DFT results

2H-WS2 (P63/mmc) substitutionally doped with iron to 7.7×10²⁰ cm⁻³ (4.17% of the tungsten sites), bulk layered crystal, neutral periodic doping, lattice not relaxed after doping (undoped r2SCAN+rVV10), site symmetry -6m2, without SOC | r²SCAN on r²SCAN+rVV10 geometries (remark: not checked against measurements; another form is close in energy, and other methods may prefer it; the valence band edge is ill-defined) | mean position of the majority-spin Fe d level within the valence band, referenced to Ev: -0.24 eV | bottom of the majority-spin Fe d level in the valence band (above the valence band edge): -0.29 eV | top of the majority-spin Fe-d-derived valence-band states above the valence band maximum: -0.18 eV | occupation of the Fe d state in the valence band, majority-spin channel: 100 % | share on Fe of the majority-spin Fe d level in the valence band: 30 %